First-principles data

amorphous SiO2 with 4.1 OH per nm², reaction O-H* + HfCp2Me2 → O-Hf(C5H5)2Me* + CH4 (HfCp2Me2 = bis(cyclopentadienyl)dimethylhafnium) at a full inhibitor layer of trimethoxy(propyl)silane (bound by Si(nPr)(OMe)3 + H* → SiC5H13O2* + CH4O; 2.8 per nm²), less one molecule per cell,, 1.45 nm² cell, gas at 10 Pa by transition-state theory on HSE06-D3(BJ)//r²SCAN+rVV10 (remark: not checked against measurements; one patch of a glass that a learned potential made; the slab has a lower form; with estimated vibrations) → log10(net TOF / s⁻¹) at 150 °C, without competing reactions -5.4, log10(net TOF / s⁻¹) at 250 °C, without competing reactions -4.9, log10(net TOF / s⁻¹) at 350 °C, without competing reactions -4.6
amorphous Si3N4 surface with 4.3 NH2 nm⁻² and 4.3 NH nm⁻², reaction RuO4 → RuO4* (in which the surface's Si-N bond parts) at a full inhibitor layer of acetylacetone (enol) (bound by Hacac + NH2* → C5H7O2* + NH3; 3.4 per nm²), 1.16 nm² slab cell, gas phase at 10 Pa by transition-state theory on HSE06-D3(BJ)//r²SCAN+rVV10 (remark: not checked against measurements; from a constrained structure, not a true saddle; its edge-sharing tetrahedra may be unusually reactive; one patch of a glass that a learned potential made; the final products' energy is unknown; the slab has a lower form; with estimated vibrations) → log10(net TOF / s⁻¹) at 150 °C, without competing reactions -24.2, log10(net TOF / s⁻¹) at 250 °C, without competing reactions -19.4, log10(net TOF / s⁻¹) at 350 °C, without competing reactions -16.1